First-principles data

Task: estimate the RPBE//rev-vdW-DF2 result for the reaction CH3CH(CH3)OH* → CH3CH(CH3)O* + H* on Ru(0001) precovered with 1.3 PhEt per nm² (1.59 nm² cell, PhEt: ethylbenzene) (remark: the clean surface's cell may differ in width).
Answer: energy of the transition state less that on the clean surface, both relative to the gas 0.05 eV

Q: What does RPBE//rev-vdW-DF2 give for the reaction (CH3)3CNH2* → CH3C(CH2)(CH3)NH2* + H* on Rh(111) precovered with 1.9 (MeCp) per nm² (1.57 nm² cell) (remark: the clean surface's cell may differ in width)?
A: The energy of the transition state less that on the clean surface, both relative to the gas is 0.72 eV.

Task: estimate the r2SCAN+rVV10//rev-vdW-DF2 result for the elementary step MoCl5* → MoCl4* + Cl* on NH-covered Mo(321) with 10.8 preadsorbed NH per nm² (periodic surface cell of 1.11 square nanometres) (remark: the same calculation in rev-vdW-DF2 missed its lab check on clean surfaces' barriers; the saddle has no imaginary mode on a rigid slab; the layer rearranges into a higher form than its reference, and a lower one may exist; the clean surface's value is doubtful).
Answer: energy of the transition state less that on the clean surface, both relative to the gas 3.54 eV